Simulation summary

According to HSE06, the (100) face of tetragonal Sr3AlHO4 [I4/mcm] (Sr termination above 2 O, from the bulk band edges) has an electron affinity χ of -1.3 eV. According to HSE06, the (11-1) face of monoclinic ordered Mg0.5Cd0.5Te0.75Se0.25 [C2] (Mg termination above Te, from the bulk band edges) has an electron affinity χ of 3.8 eV. At the HSE06 level, the (110) surface of KSm(SO4)2·H2O [P21/c] (ending in O over KO and KH, from the bulk band edges) (remark: 4f levels left out) shows an electron affinity χ of 0.7 eV. According to HSE06, the (001) face of monoclinic K2RuCl6 [C2/m] (KCl2 termination above Cl, from the bulk band edges) has an electron affinity χ of 5.1 eV.